* HfZrO4 (space group Pc), C on O's site next to N on O's site, polar orthorhombic phase, Hf and Zr in alternate (001) planes, charge +1, on the O site with 2 Hf at 2.12 to 2.24 Å and 2 Zr at 2.15 to 2.26 Å and the O site with 2 Hf at 2.13 to 2.25 Å and 2 Zr at 2.13 to 2.26 Å, atom: Zr with 5 O at 2.04 to 2.28 Å, 1 N at 2.17 Å and 1 C at 2.20 Å, 2.2 Å from the defect: PBEsol ΔSCF on r2SCAN geometries (remark: such values missed their lab check, which had only other elements; less sure, as charge may have moved towards the hole) change in zirconium 3d binding energy from its perfect-crystal value -1.06 eV
* Ru(0001), with a quarter layer of O in hcp hollows (2×2), Si atom (in HISi; bonded to H and I, and to O and Ru of the surface) of reacted SiH2I2 (split into HISi (on O and Ru), H (on Ru) and I (on Ru)), coverage 0.99 per nm²: RPBE ΔSCF on r2SCAN+rVV10 geometries (remark: its lab check passed, but had no case like this; other products may be lower) Si 2p3/2 core-level binding energy relative to EF (calibrated against one experimental peak) 100.05 eV
* HfO2:Be (Pca2₁, 3.12% cation-site substitution, 1.56% of O sites vacant for charge balance), (001) film with εxx = εyy = 0% in the film plane, one quasirandom Hf31BeO63 supercell, monodomain, index 1 for the long axis, index 3 for the polarization direction relative to fluorite: r2SCAN+rVV10 (remark: not checked against measurements) elastic stiffness constant C44 93 GPa, elastic stiffness constant C55 89 GPa, elastic stiffness constant C66 129 GPa
* the gas-phase dissociative ionization e⁻ + HfO(OH)2 → Hf(OH)2 + O⁺ + 2 e⁻: PBE0-D3(BJ)//ωB97X-D3(BJ) (remark: not checked against measurements) thermodynamic threshold energy at 0 K 20.73 eV
* Br⁺ fragment ion production via e⁻ + BeBr2 → BeBr + Br⁺ + 2e⁻ in the gas phase: B2GP-PLYP-D3(BJ)//ωB97X-D3(BJ) (remark: not checked against measurements) thermodynamic threshold energy at 0 K 16.39 eV
* F on O's site in amorphous InGaZnO4 (cooled at 3 K/ps), at an O site originally bonded to Zn at 1.98 Å, In at 2.15 Å, In at 2.17 Å, In at 2.19 Å, Fermi level at the conduction band minimum, against ½F2 and ½O2: DD-PBE0 (remark: a learned potential made the glass; not checked against measurements; one site in one model) E_f (q = +1) -0.71 eV, E_f (q = -1) 0.95 eV
* a single Mo adatom on Cu(100) with a quarter monolayer of S: r2SCAN+rVV10 (remark: this method missed its lab check on metal adatoms; functionals disagree on its spin; the added element's arrangement is assumed; one such structure, met by chance) atomic adsorption energy with respect to the isolated atom, once incorporated into or reconstructing the surface -3.548 eV
* amorphous oxide of In and Ga in the atomic ratio 1:1, O atom (bonded to 3 In and 1 Ga; 3.19 Å from the defect) at an O vacancy (charge 0; the missing O was bonded to 4 In; nearest metals In at 1.7 Å, In at 2.1 Å, In at 2.5 Å, In at 2.6 Å and Ga at 3.8 Å): LAK on r2SCAN geometries (remark: such values missed their lab check; a learned potential made the glass; includes a lasting rearrangement of the glass) nuclear quadrupole coupling constant C_Q of ¹⁷O 2.61 MHz
* 2H-AlN, zinc substitutional on aluminum, net spin moment: 1 μB for charge 0, 0 μB for charge -1: DD-r2SCAN (0/-) level relative to the valence band maximum 1.39 eV, (0/-) level's depth below the conduction band minimum 5.26 eV [observed: AlN (wurtzite, P63mc): defect level above the valence band = 740 meV (film, for Zn, acceptor, photoluminescence)]
* amorphous Al2O3 surface at a coverage of 7.2 F atoms per nm², B atom (in BCl2; bonded to 2 Cl, and to O of the surface) of reacted BCl3 (split into BCl2 (on O) and Cl (on Al)), 0.90 nm⁻² coverage: PBEsol ΔSCF on r2SCAN+rVV10 geometries (remark: its lab check passed, but had no case like this; one small patch, and a learned potential made the glass; the surface is metastable, as it has a lower form; other products may be lower) B 1s XPS binding energy referred to the vacuum level of the surface before adsorption and calibrated to a single measured peak 199.18 eV
* initially bare Si(100), with buckled dimers (p(2×2)), then modified (added F: 6.8 per nm²), recoil ejection of SiF from the surface, kick along the outward normal to the group SiF as a whole, which has 3 Si-Si bonds to the surface and whose Si lies 1.51 Å below the highest atom, 1.18 nm² cell at 0 K, one trajectory after a recoil of 8.498 eV: r2SCAN molecular dynamics mag. moment on the SiF (atomic spheres, 9 fs) 0.00 μB, mag. moment on the SiF (atomic spheres, 18.84 fs) 0.00 μB, mag. moment on the SiF (atomic spheres, 30.67 fs) 0.17 μB, mag. moment on the SiF (atomic spheres, 45.37 fs) 0.13 μB, mag. moment on the SiF (atomic spheres, 61.06 fs) 0.00 μB, mag. moment on the SiF (atomic spheres, 80.8 fs) 0.00 μB
* isolated neutral Os–Au diatomic system, spin treatment: unrestricted, state: lowest found: scalar-relativistic r2SCAN number of unpaired electrons (nα − nβ) at r = 1.6 Å 3, number of unpaired electrons (nα − nβ) at r = 1.8 Å 3, number of unpaired electrons (nα − nβ) at r = 2 Å 5, number of unpaired electrons (nα − nβ) at r = 2.2 Å 5, number of unpaired electrons (nα − nβ) at r = 2.4 Å 5
* gas-phase dissociative ionization e⁻ + HfCl4(NMe3) → HfCl4 + NMe3⁺ + 2 e⁻: PBE0-D3(BJ)//ωB97X-D3(BJ) (remark: not checked against measurements) thermodynamic threshold energy at 0 K 8.58 eV
* unsupported 2-cation-layer slab model of the brookite TiO2 (210) surface, bare slab, Miller indices for a 9.2 × 5.4 × 5.1 Å cell: r2SCAN+rVV10 (remark: not checked against measurements) out-of-plane distance between metal-ion layers 1 and 2, numbered from each free surface and averaged over the two 3.491 Å
* tetragonal (P42/nmc) ZrO2 with Ca on 3.12% of the cation sites and compensating vacancies on 1.56% of the O sites, clamped to the polar phase's (001) plane at 0% biaxial strain, in its own lowest orientation, one quasi-random Zr31CaO63 cell: HSE06 on r2SCAN+rVV10 geometries (remark: not checked against measurements) calculated electronic band gap (counting any defect levels) 5.47 eV
* amorphous oxide of In and Ga in the atomic ratio 3:1, O atom (bonded to 4 In at 2.14 to 2.31 Å), pristine, quenched model 3: LAK on r2SCAN geometries (remark: such values missed their lab check; a learned potential made the glass) nuclear quadrupole coupling constant C_Q of ¹⁷O 2.20 MHz